DFT results

gas-phase CF₃CO⁺ production via e⁻ + (CF₃)₂CO → CF₃CO⁺ + CF₃ + 2e⁻, parent molecule: hexafluoroacetone | ωB97M-V//ωB97X-D3(BJ) | thermodynamic energy threshold E_thr at 0 K: 12.09 eV
gas-phase dissociative electron attachment e⁻ + P2 → P⁻ + P, parent molecule: diphosphorus | ωB97M-V//ωB97X-D3(BJ) (remark: not checked against measurements) | thermodynamic energy threshold E_thr at 0 K: 4.32 eV
gas-phase electron-impact dissociative ionization NbO₂F + e⁻ → F⁺ + NbO₂ + 2e⁻ | PBE0-D3(BJ)//ωB97X-D3(BJ) (remark: not checked against measurements) | thermodynamic energy threshold E_thr at 0 K: 23.37 eV
gas-phase ion-pair formation e⁻ + Hguan → CH3CHNHC(N(CH3)2)NCH(CH3)2⁺ + CH3⁻ + e⁻, parent molecule: N,N'-diisopropyl-N'',N''-dimethylguanidine | B2GP-PLYP-D3(BJ)//ωB97X-D3(BJ) (remark: not checked against measurements) | thermodynamic energy threshold E_thr at 0 K: 8.89 eV
the gas-phase dissociative electron attachment e⁻ + BH(OEt) → BH + OEt⁻ | PBE0-D3(BJ)//ωB97X-D3(BJ) (remark: not checked against measurements) | thermodynamic energy threshold E_thr at 0 K: 3.79 eV
gas-phase dissociative ionization e⁻ + YCl2(NEtMe) → YCl2 + NEtMe⁺ (rearranged) + 2 e⁻ | ωB97M-V//ωB97X-D3(BJ) (remark: not checked against measurements) | thermodynamic energy threshold E_thr at 0 K: 8.99 eV
gas-phase dissociative ionization e⁻ + Pt(PMe3) → Pt⁺ + PMe3 + 2 e⁻ | CCSD(T)//ωB97X-D3(BJ) (remark: not checked against measurements; includes a large, rough spin-orbit shift) | thermodynamic energy threshold E_thr at 0 K: 12.20 eV
gas-phase dissociative ionization e⁻ + PMe2Ph → PMePh⁺ + CH3 + 2 e⁻ | r2SCAN-D4//ωB97X-D3(BJ) (remark: not checked against measurements) | thermodynamic energy threshold E_thr at 0 K: 9.92 eV
gas-phase electron-impact dissociative ionization e + SnH(NH₂)₂ → Sn(NH₂)₂⁺ + H + 2e | r2SCAN-D4//ωB97X-D3(BJ) (remark: not checked against measurements) | thermodynamic energy threshold E_thr at 0 K: 9.47 eV
gas-phase electron-impact dissociative ionization TeOCl₂ + e⁻ → O⁺ + TeCl₂ + 2e⁻ | r2SCAN-D4//ωB97X-D3(BJ) (remark: not checked against measurements) | thermodynamic energy threshold E_thr at 0 K: 17.65 eV
the gas-phase dissociative electron attachment e⁻ + OsMe2 → OsMe⁻ + CH3 | ωB97M-V//ωB97X-D3(BJ) (remark: not checked against measurements; a ground state's spin is unsure) | thermodynamic energy threshold E_thr at 0 K: 1.75 eV
the gas-phase dissociative electron attachment e⁻ + HfCl3(OCH2CF3) → HfCl3⁻ + OCH2CF3 | PBE0-D3(BJ)//ωB97X-D3(BJ) (remark: not checked against measurements) | thermodynamic energy threshold E_thr at 0 K: 4.00 eV
the gas-phase dissociative electron attachment e⁻ + AlCl3(thf) → AlCl2(thf) + Cl⁻, thf: tetrahydrofuran | PBE0-D3(BJ)//ωB97X-D3(BJ) (remark: not checked against measurements) | thermodynamic energy threshold E_thr at 0 K: 1.72 eV
the gas-phase dissociative electron attachment e⁻ + HfCp(OH) → Hf(OH) + Cp⁻ | r2SCAN-D4//ωB97X-D3(BJ) (remark: not checked against measurements) | thermodynamic energy threshold E_thr at 0 K: 2.65 eV
the gas-phase dissociative electron attachment e⁻ + Bi(OtBu) → Bi⁻ + OtBu | PBE0-D3(BJ)//ωB97X-D3(BJ) (remark: not checked against measurements) | thermodynamic energy threshold E_thr at 0 K: 1.12 eV
gas-phase dissociative electron attachment e⁻ + GaCl(NMe3) → Ga(NMe3) + Cl⁻ | B2GP-PLYP-D3(BJ)//ωB97X-D3(BJ) (remark: not checked against measurements) | thermodynamic energy threshold E_thr at 0 K: 1.30 eV